Simulation summary

* Fe5Ni7 intermetallic (C2/m): HSE06 calculated band gap 0.00 eV
* ScNiC2, (100) film, about 8 Å thick, with Cu for the outermost Ni: HSE06 calculated band gap 0.00 eV
* ordered Al2Te0.5S1.5Se (Cm): DD-RSH-CAM calculated band gap 3.86 eV
* ordered Ta0.75Nb0.25NO (C2): PBEsol+DMFT calculated band gap 2.10 eV
* Pb3CdSSe3 (Imm2), 2D sheet, 1 monolayer: SCAN calculated band gap 1.29 eV
* titanium tantalum aluminum carbide (Ti3TaAl2C2) (P3m1), (11-20) surface, slab thickness = 4.6 Å: optB88-vdW calculated band gap 0.00 eV
* BaPtBi (P63/mmc), (11-20) surface, 9.4 Å film: PBEsol calculated band gap 0.00 eV
* TiNbCo2Al2 intermetallic (Pm): AM05 calculated band gap 0.00 eV
* SrZn3 intermetallic (C2/m): r2SCAN calculated band gap 0.00 eV
* cadmium tin telluride (CdSn4Te5) (I4), (110) surface, slab thickness = 20.9 Å: HSE06 calculated band gap 0.26 eV
* WPd12 (Im-3), (001) surface, 3.7 Å film: HSEsol calculated band gap 0.00 eV
* palladium copper antimonide (Pd3Cu2Sb) (P2/m): PBEsol calculated band gap 0.00 eV
* aluminum tin selenide (Al2SnSe) (I-42d): BLYP calculated band gap 0.92 eV
* Pb2CdI6 (P-31m), sheet, 1 layer: r2SCAN+D3(BJ) calculated band gap 2.89 eV
* tantalum iridium oxide (TaIrO4) (C2/m), (100) surface, slab thickness = 11.9 Å: HSE06 calculated band gap 2.56 eV
* La3IrAu (Cmcm): r2SCAN+SOC calculated band gap 0.00 eV
* Hf3VS4Se4 (Pm): r2SCAN+D3(BJ) calculated band gap 0.00 eV
* CaY2Au3 intermetallic (P4/mmm), (110) surface, slab thickness = 10.1 Å: HSE12s+SOC calculated band gap 0.00 eV
* ordered Hf0.5Ti0.5Si2 (Pmma): HSE06 calculated band gap 0.00 eV
* HfS2 (C2/m): HSE06+D3(BJ) calculated band gap 1.51 eV [observed: HfS2 (P-3m1): band gap 2.0 eV (indirect)]
* ScNiGa2 intermetallic (Cmcm), (001) surface, slab thickness = 6.4 Å: HSE06 calculated band gap 0.00 eV
* GeTe2 (I-42d), (110) surface, slab thickness = 12.4 Å: GW (G₀W₀@r2SCAN) calculated band gap 0.88 eV [observed: GeTe2 (phase not stated): optical gap 0.82 eV (film, annealed at 100 °C, partly crystallised, Tauc plot)]
* Ca2SF2 (P-3m1), (10-11) surface, 9.0 Å film: r2SCAN+D3(BJ) calculated band gap 1.41 eV
* MgAu2F8 (C2/m), sheet, 1 layer: HISS+SOC calculated band gap 5.29 eV
* Sn3Pb (I-42d): PBEsol calculated band gap 0.00 eV
* CaMg3Zn intermetallic (P2_1/m), (010) surface, slab thickness = 6.4 Å: r2SCAN+D3(BJ) calculated band gap 0.00 eV
* ordered Ta0.875Nb0.125 (I4/mmm), (100) surface, slab thickness = 11.6 Å: PBEsol calculated band gap 0.00 eV
* strontium nickel copper silicide (Sr2NiCu3Si2) (P3m1): HSE03 calculated band gap 0.00 eV
* Sc2Pt2In intermetallic (P4/mbm): LDA calculated band gap 0.00 eV
* yttrium aluminum nitride (YAlN2) (Pna2_1), (100) surface, slab thickness = 11.9 Å: PBEsol calculated band gap 1.33 eV
* Pt3Zn2 intermetallic, (0001)-oriented slab, slab thickness ca. 11 Å, Miller indices {111} in the underlying cubic lattice, Ni substitution at the outermost Pt positions: HSE06 calculated band gap 0.00 eV
* Cs2PdAuO4 (Amm2), (010) surface, 5.2 Å film: HSE06 calculated band gap 0.00 eV